SrPt3Si2 (P6/mmm) / DFT (r2SCAN) / unit-cell edge length a: 5.699 Å / lattice parameter c: 3.752 Å / density: 11.47 g cm⁻³ / mean nearest-neighbor separation: 2.628 Å
InSb-IV (Cmcm) / DFT-PBEsol / unit-cell edge length a: 6.020 Å / b: 6.233 Å / lattice parameter c: 17.27 Å / density: 7.272 g cm⁻³ / mean nearest-neighbor separation: 2.990 Å / minimum distance from In to its nearest neighbors: 3.010 Å; vs measured: InSb (sphalerite, F-43m): density 5.782 g/cm³ (X-ray density)